Calculated properties

La4Co2Cu (R-3m)
functional: MACE-MPA-0 (machine-learned potential)
formation enthalpy: -0.1 eV per atom